Computed values

cubic TaTc in Pm-3m
functional: r²SCAN
G: 142 GPa
modulus of elasticity: 364 GPa